crystal; system; method; Si 3p character of the vertically ionized orbital [%]; H 1s character of the vertically ionized orbital [%]; C 2p character of the vertically ionized orbital [%]; r.m.s. radius of the orbital that loses an electron on vertical ionisation [angstrom]
gaseous SiH3(SiMe3); name: (trimethylsilyl)silane; ωB97M-V//ωB97X-D3(BJ); 61; 16; 16; 2.0